* SrLa4Pt4 in I4/m: PBEsol lowest zone-center optical phonon frequency (negative if imaginary) 44.89 1/cm